DFT results

HSE06 ΔSCF on r2SCAN geometries run on m-zirconium oxide, Cl_O-Ta_Zr complex, charge -2, on the O site with 3 Zr at 2.05 to 2.16 Å, atom: Cl with 3 Zr at 2.44 to 3.31 Å, 1 Ta at 2.46 Å and 8 O at 2.66 to 3.13 Å, part of the defect (remark: such values missed their lab check, which had only other elements) finished: Cl 2p core-level binding energy shift relative to substitutional Cl on the O site in charge state +1 = -0.96 eV